First-principles data

barium hafnium sulfide (BaHfS₃) (space group R3̄c, rhombohedral) | r²SCAN | volume per atom 24.7 Å³ per atom
CaNi2SiAs (space group I4mm) | PET-OMat-S (machine-learned potential) | volume per atom 15.9 Å³ per atom